Computed values

Q: What does HSE06+SOC give for Si0.1875Ge0.75Sn0.0625/Si on Si(110)?
A: The electron barrier from the first layer into the second is 0.0618 eV and the calculated second layer's gap is 1.12 eV.

Q: What does HSE06+SOC give for GaAs0.25Sb0.75/AlAs on In0.77Ga0.23P(001)?
A: The electron barrier from the first layer into the second is -0.172 eV, the hole barrier from the first layer into the second is 1.28 eV, the calculated first layer's gap is 0.696 eV and the calculated second layer's gap is 1.81 eV.

Task: estimate the HSE06+SOC result for In$_{0.5625}$Al$_{0.0625}$Ga$_{0.375}$As/In$_{0.5625}$Al$_{0.3125}$Ga$_{0.125}$As on InP(001).
Answer: electron barrier from the first layer into the second 0.248 eV, hole barrier from the first layer into the second 0.130 eV, calculated first layer's gap 0.691 eV and calculated second layer's gap 1.07 eV

Task: estimate the HSE06+SOC result for InGaP (43.75% In)/ZnSSe (56.25% Se) on GaAs(110) (remark: this method failed a lab check: barrier for electrons).
Answer: electron barrier from the first layer into the second -0.131 eV

Task: estimate the a dielectric-dependent hybrid+SOC result for β-(In$_{0.125}$Ga$_{0.875}$)$_2$O$_3$/β-AlGaO$_3$ on β-Al$_{0.25}$Ga$_{1.75}$O$_3$($\bar{2}$01).
Answer: electron barrier from the first layer into the second 0.888 eV, calculated first layer's gap 4.90 eV and calculated second layer's gap 6.14 eV

Q: What does HSE06+SOC give for GaN/InAlN (12.5% In) on In$_{0.125}$Ga$_{0.875}$N(0001)?
A: The electron barrier from the first layer into the second is 0.691 eV, the calculated first layer's gap is 3.04 eV and the calculated second layer's gap is 4.16 eV.

Task: estimate the a dielectric-dependent hybrid+SOC result for β-(In$_{0.125}$Ga$_{0.875}$)$_2$O$_3$/β-Al$_{1.25}$In$_{0.25}$Ga$_{0.5}$O$_3$ on β-Al$_{0.25}$In$_{0.25}$Ga$_{1.5}$O$_3$(010).
Answer: electron barrier from the first layer into the second 0.939 eV, calculated first layer's gap 4.79 eV and calculated second layer's gap 5.82 eV

Task: estimate the HSE06+SOC result for ZnCdSe (50% Zn)/Zn$_{0.25}$Mg$_{0.75}$Se$_{0.875}$Te$_{0.125}$ on Zn$_{0.625}$Cd$_{0.375}$Se(001).
Answer: electron barrier from the first layer into the second 0.733 eV, hole barrier from the first layer into the second 0.284 eV, calculated first layer's gap 1.74 eV and calculated second layer's gap 2.76 eV

Task: estimate the HSE06+SOC result for GaSb/In0.5Al0.5As on In0.55Ga0.45As(001).
Answer: electron barrier from the first layer into the second -0.370 eV, hole barrier from the first layer into the second 1.14 eV, calculated first layer's gap 0.650 eV and calculated second layer's gap 1.42 eV

Q: What does HSE06+SOC give for In0.625Ga0.375As/In0.5625Al0.375Ga0.0625As0.3125P0.6875 on InP(001)?
A: The electron barrier from the first layer into the second is 0.719 eV, the hole barrier from the first layer into the second is 0.418 eV, the calculated first layer's gap is 0.536 eV and the calculated second layer's gap is 1.67 eV.

Task: estimate the HSE06+SOC result for Ge/Si on Si$_{0.875}$Sn$_{0.125}$(110).
Answer: electron barrier from the first layer into the second -0.413 eV, hole barrier from the first layer into the second 0.747 eV, calculated first layer's gap 0.602 eV and calculated second layer's gap 0.936 eV
Experimentally, the interface of Si with Ge has a conduction band offset of 0.15 eV (in size, n-N heterojunction, current-voltage) and a valence band offset of 0.4 eV (Ge's edge is the higher, (111) face, approximate, Ge deposited on Si(111) 7x7, photoemission).

Task: estimate the HSE06+SOC result for Ge/HgZnS (50% Hg) on Ge(110) (remark: this method failed a lab check: barrier for electrons).
Answer: electron barrier from the first layer into the second -0.628 eV